DFT results

- Nb5Cr4Ru (space group P4/mmm): r²SCAN 4d orbital population per Nb atom (occupied states) 4.2, occupied Nb 4d band center relative to the Fermi level -2.35 eV, 3d orbital population per Cr atom (occupied states) 5.1, occupied Cr 3d band center relative to the Fermi level -1.58 eV, 4d orbital population per Ru atom (occupied states) 7.3, occupied Ru 4d band center relative to the Fermi level -3.17 eV
- CuZn7 (space group Fm-3m): r²SCAN imaginary dielectric function ε_2 (interband only) at 3 eV 5.0, imaginary dielectric function ε_2 (interband only) at 5 eV 3.3
- wadeite (K2ZrSi3O9): r²SCAN 2p orbital population per O atom (occupied states) 5.1, O 2p-band center vs. VBM (occupied states) -2.27 eV
- La2Pt3Ge (space group Pmm2): r²SCAN density of states at the Fermi energy including spin-orbit interaction 0.50 per eV per atom
- SrCr4S7 (space group P2_1): r²SCAN net spin moment 0.00 μB/atom
- CsFeBr4 (space group Pnma): r2SCAN+U+rVV10 shifted to the HSE06 gap lowest photon energy with direct absorption coefficient α_dir ≥ 1 μm⁻¹ 3.13 eV, theoretical absorption onset energy minus bandgap 0.05 eV, lowest photon energy with direct absorption coefficient α_dir ≥ 10 μm⁻¹ 3.29 eV, absorption coefficient at 589 nm from direct transitions 0.00 per μm, maximum theoretical PV efficiency for a 0.5-micrometer-thick absorber (direct absorption only) 3.3 %
- La2CePuN4 (space group P2/m): HSE theoretical bandgap 0.00 eV
- tetragonal yttrium digermanate: HSE theoretical bandgap 5.83 eV
- K3Y(BO3)2 (space group P-3m1): r2SCAN shifted to the HSE06 gap lowest photon energy with direct absorption coefficient α_dir ≥ 1 μm⁻¹ 5.86 eV, theoretical absorption onset energy minus bandgap 1.26 eV, lowest photon energy with direct absorption coefficient α_dir ≥ 10 μm⁻¹ 7.22 eV, absorption coefficient at 589 nm from direct transitions 0.00 per μm, maximum theoretical PV efficiency for a 0.5-micrometer-thick absorber (direct absorption only) 0.0 %
- Sr4Ga(CN2)N3 (space group P2_1/c): r²SCAN C11 139 GPa, C12 38.9 GPa, C13 44.4 GPa, C22 114 GPa, C23 48.4 GPa, C33 109 GPa
- Tl2Al2O(PO4)2 (space group P-1): r2SCAN shifted to the HSE06 gap RI (long-wavelength limit) 1.73, high-frequency relative permittivity 2.99, refractive index at 589 nm 1.76, birefringence in the long-wavelength limit 0.038, birefringence value (Δn) at λ = 589 nm 0.046, constringence 37
- Ba2Ag2ZnO2Se2 (space group Cmce): r²SCAN bandgap (r2SCAN, SOC not included) 1.53 eV
- SrAg3O4 (space group Pm-3n): r²SCAN lightness (L*) 54, redness (a*) 3, CIELAB yellow-blue coordinate b* -7, chroma in the CIE L*a*b* colour space 8
- Na3Bi2ScSe6 (space group C2/m): r2SCAN+rVV10 shifted to the HSE06 gap n(589 nm, E ⊥ ab) 3.00, refractive index n_a at 589 nm 3.60, index of refraction along b at a wavelength of 589 nm 3.61
- Ba4Mg3Zn (space group Pmm2): r²SCAN net spin moment 0.09 μB/atom
- Ta5NbIr2 (space group P-4m2): r²SCAN 5d orbital population per Ta atom (occupied states) 4.0, occupied Ta 5d band center relative to the Fermi level -2.62 eV, 4d orbital population per Nb atom (occupied states) 4.3, occupied Nb 4d band center relative to the Fermi level -2.60 eV, 5d orbital population per Ir atom (occupied states) 7.8, occupied Ir 5d band center relative to the Fermi level -3.73 eV
- CaNi (space group Cmcm): r²SCAN maximum ρλ over the transport axes 39.7 ×10⁻¹⁶ Ω m²
- scheelite ytterbium orthophosphate: r²SCAN conduction-band effective mass 50.00 m_0
- NaNi4(PO4)3 (space group Pnnm): r2SCAN+U c-axis hole effective mass 0.90 m_0
- La5Sn2Sb (space group I4/mcm): r²SCAN net spin moment 0.47 μB/atom
- NaFeInF6 (space group P4_2nm): r2SCAN+U shifted to the HSE06 gap RI (long-wavelength limit) 1.48, high-frequency relative permittivity 2.18, refractive index at 589 nm 1.49, birefringence in the long-wavelength limit 0.021, birefringence value (Δn) at λ = 589 nm 0.024, lowest photon energy with direct absorption coefficient α_dir ≥ 1 μm⁻¹ 5.49 eV
- Li2ZnGeF6 (space group R3): r2SCAN shifted to the HSE06 gap RI (long-wavelength limit) 1.63, high-frequency relative permittivity 2.66, refractive index at 589 nm 1.66, birefringence in the long-wavelength limit 0.009, birefringence value (Δn) at λ = 589 nm 0.008, constringence 36
- CsCdScF6 (space group Imma): r2SCAN shifted to the HSE06 gap RI (long-wavelength limit) 1.47, high-frequency relative permittivity 2.16, refractive index at 589 nm 1.48, birefringence in the long-wavelength limit 0.013, birefringence value (Δn) at λ = 589 nm 0.014, constringence 74
- Cu3AuSn (space group P2_13), 119Sn Mössbauer spectroscopy: r²SCAN Sn IS vs. CaSnO3 or SnO2 1.83 mm/s, tin quadrupole splitting Δ -0.60 mm/s, electric field gradient (EFG) V_zz at tin nuclei 7.23 ×10²¹ V/m², asymmetry parameter η of the Sn EFG tensor 0.00
- ZnSeO3 (space group Pbca): r²SCAN C44 12.2 GPa, C55 24.4 GPa, C66 53.7 GPa
- LaCuSnSe3 (space group Cmcm): r2SCAN+rVV10 conduction-band effective mass 0.88 m_0
- C5H9N3S (space group P-1): r2SCAN+rVV10 m_h* (7° from b) 2.6 m_0, hole effective mass m_h* at 4° to the [10−1] axis 25 m_0, hole effective mass at 26° from the normal to the bc plane 33 m_0
- Y2MgIr3Si4 (space group P-4m2): r²SCAN mean atoms-in-molecules (AIM) basin volume for Y 14.9 Å³, mean atoms-in-molecules (AIM) basin volume for Mg 5.4 Å³, mean atoms-in-molecules (AIM) basin volume for Ir 26.5 Å³, mean atoms-in-molecules (AIM) basin volume for Si 14.4 Å³
- BaPtSbO6 (space group P312), 121Sb Mössbauer spectroscopy: r²SCAN isomeric shift of Sb referred to InSb 6.76 mm/s, nuclear quadrupole coupling constant of antimony -4.00 mm/s, electric field gradient (EFG) V_zz at antimony nuclei 9.13 ×10²¹ V/m², asymmetry parameter η of the Sb EFG tensor 0.25
- K2SnCl4F2 (space group C2/m): r2SCAN+rVV10 conduction-band effective mass 0.73 m_0
- Ba2MnSe3 (space group Pnma): HSE theoretical bandgap 2.53 eV
- Ba3Pd4Sb4 (space group Pmmm): r2SCAN+rVV10 theoretical band gap with SOC 0.00 eV